Simulation summary

## CuBiSeTe, atomically thin sheet
PBEsol+D3 results
theoretical widest gap in the density of states around E$_{F}$: 0.206 eV
theoretical energy separation between the highest filled and lowest empty states: 0.206 eV

## ordered W$_{0.25}$Mo$_{0.75}$S$_{0.75}$Te$_{1.25}$ (Pm), neutral S vacancy ($\mathrm{V_{S}}$) (site 2 of 3), simulation box of 24 atoms
hybrid DFT (HSE06) results
theoretical widest gap in the density of states around E$_{F}$: 0.575 eV
theoretical energy separation between the highest filled and lowest empty states: 0.575 eV

## MgZn$_{2}$Te$_{3}$ (P2$_{1}$)
SG4 results
theoretical widest gap in the density of states around E$_{F}$: 1.550 eV
theoretical energy separation between the highest filled and lowest empty states: 1.550 eV

## NaBGeO$_{4}$ (I-4)
OFR2 results
theoretical widest gap in the density of states around E$_{F}$: 4.618 eV
theoretical energy separation between the highest filled and lowest empty states: 4.618 eV